First-principles data

PBE0-D3(BJ)/SMD//B3LYP-D4 predicts that the aqueous reaction H8N4Si2 (SMILES N[Si]1(N)N[SiH2]N1) + H3PO4 → Si(NH2)2(NHSiH2NH2)(OP(O)(OH)2) (un-ionized molecules at 1 M in pure water, without explicit solvation) (remark: checked against only a few measurements) has a reaction free energy at 25 °C of -129.8 kJ mol⁻¹.

r²SCAN-D4/SMD//B3LYP-D4 gives the aqueous-phase reaction between HOCl and Si(OH)2(GeH3)2 forming HCl and Si(OH)2(GeH3)(OGeH3) (un-ionized molecules at 1 M in pure water, without explicit solvation) (remark: checked against only a few measurements) a reaction free energy at 25 °C of -380.2 kJ mol⁻¹.